At the DFT (r2SCAN) level, a (11-20)-oriented hexagonal Ca3S2Se surface in P-6m2 (4.0 Å slab) shows a calculated bandgap of 3.27 eV.
According to HSE06@PBE, cubic F2Sr has a calculated bandgap of 8.85 eV.
According to HSE06@PBE, trigonal AlGa3In2N6 in P31m has a calculated bandgap of 2.42 eV.
According to PBE0@PBE, a (110)-oriented 3C-GaP surface (5.8 Å slab) has a calculated bandgap of 1.79 eV. As measured, bulk GaP (sphalerite, F-43m) has a band gap of 2.24 eV (298 K).